DFT results

At the HISS level, substitutional copper on the nickel site (CuNi) in IrRhNi2Al4 (No. 123) (1 in 8) shows a density of states N(E) averaged over approximately EF ± 0.4 eV of 0.239 states/eV per atom.
At the LAK level, SnZnGe2O6 (No. 146) shows a density of states N(E) averaged over approximately EF ± 0.4 eV of 0.110 states/eV per atom.